First-principles data

1. orthorhombic Se (selenium) [No. 26], external pressure of 4.5 GPa: r2SCAN (remark: doubtful: it includes the strain energy of another functional's geometry) enthalpy relative to the C2/m structure 8.66 meV/atom